According to DFT-PBEsol, trigonal Al3NPAs in P3m1, trigonal has a lowest zone-center optical phonon frequency (negative if imaginary) of 69.07 cm^-1.
According to CHGNet 0.3.0 (machine-learned potential), hexagonal molybdenum phosphide (MoP) in P-6m2, hexagonal (shear strain of +3.38% between the [1-100] and [11-20] directions) has a lowest zone-center optical phonon frequency (negative if imaginary) of 258.4 cm^-1.
At the SevenNet-l3i5 (machine-learned potential) level, orthorhombic ordered Mg0.4Hg0.6O in Imm2, orthorhombic shows a lowest zone-center optical phonon frequency (negative if imaginary) of 19.40 cm^-1.
According to PET-OMat-S (machine-learned potential), AuYTe2 in P3m1 (remark: doubtful: it relaxed to a cell whose proportions differ from the given one's by over 8%) has a lowest zone-center optical phonon frequency (negative if imaginary) of 47.48 cm^-1.
According to DFT (LDA), α-alane ((0001) biaxial strain, ε_∥ = -2.4%, ε_⊥ = 0) has a lowest zone-center optical phonon frequency (negative if imaginary) of 270.8 cm^-1.
At the AM05 level, zincblende Si0.5Ge0.5 in F-43m, cubic (shear strain of +2.25% between the [110] and [001] directions) shows a lowest zone-center optical phonon frequency (negative if imaginary) of 408.0 cm^-1.
According to MACE-MPA-0 (machine-learned potential), rhombohedral ordered ScIn0.5Al0.5O3 in R3, rhombohedral has a lowest zone-center optical phonon frequency (negative if imaginary) of 160.3 cm^-1.
According to PBEsol+D3, 2H-SnS2 in P-3m1 has a lowest zone-center optical phonon frequency (negative if imaginary) of 212.8 cm^-1.
According to DFT-PBEsol, fct CoPt has a lowest zone-center optical phonon frequency (negative if imaginary) of 162.2 cm^-1.
At the PET-OMat-S (machine-learned potential) level, trigonal AuSbSn2 in P-3m1, trigonal shows a lowest zone-center optical phonon frequency (negative if imaginary) of 42.79 cm^-1.
At the DFT-PBE level, C15 yttrium dialuminide shows a lowest zone-center optical phonon frequency (negative if imaginary) of 156.5 cm^-1.
At the RPBE+D3 level, tetragonal ordered AlAs0.5Sb0.5 in P-4m2, tetragonal shows a lowest zone-center optical phonon frequency (negative if imaginary) of 78.36 cm^-1.
According to DFT-PBEsol, zinc-blende CdTe in F-43m (+1.2% uniaxial strain along [001]) has a lowest zone-center optical phonon frequency (negative if imaginary) of 141.4 cm^-1.
At the PET-OMAD-S (machine-learned potential) level, orthorhombic PbGeSiN4 in I212121, orthorhombic shows a lowest zone-center optical phonon frequency (negative if imaginary) of 68.08 cm^-1.
At the MACE-MPA-0 (machine-learned potential) level, a free-standing 2D crystal of zinc thioaluminate (ZnAl2S4) shows a lowest zone-center optical phonon frequency (negative if imaginary) of 40.58 cm^-1.
At the DFT-PBE level, Ga6AlP2As5 in Cm shows a lowest zone-center optical phonon frequency (negative if imaginary) of 64.62 cm^-1.
According to DFT-PBEsol, hexagonal AgCdN in P63/mmc, hexagonal has a lowest zone-center optical phonon frequency (negative if imaginary) of -140.8 cm^-1.
At the DFT-PBE level, a free-standing 2D crystal of iron(II) selenide (FeSe) (remark: doubtful) shows a lowest zone-center optical phonon frequency (negative if imaginary) of 145.3 cm^-1.
According to DFT-PBEsol, rhombohedral InGaS3 in R3c, rhombohedral has a lowest zone-center optical phonon frequency (negative if imaginary) of 64.25 cm^-1.
According to MACE-MPA-0 (machine-learned potential), monoclinic Ta2Nb5C7 in C2/m, monoclinic has a lowest zone-center optical phonon frequency (negative if imaginary) of 94.56 cm^-1.
According to CHGNet 0.3.0 (machine-learned potential), hcp cadmium (ε_biax = -1.5% in the (10-10) plane) has a lowest zone-center optical phonon frequency (negative if imaginary) of 12.55 cm^-1.
At the DFT-PBEsol level, SnSiO4 in I-4m2 shows a lowest zone-center optical phonon frequency (negative if imaginary) of 141.0 cm^-1.
According to DFT-PBEsol, rhombohedral ordered In0.75Ga0.25P in R3m, rhombohedral has a lowest zone-center optical phonon frequency (negative if imaginary) of 44.48 cm^-1.
According to r2SCAN+rVV10, ZrSiTe in P4/nmm (-1% uniaxial strain along [110]) (remark: doubtful: it relaxed to a cell whose proportions differ from the given one's by over 8%) has a lowest zone-center optical phonon frequency (negative if imaginary) of 72.69 cm^-1.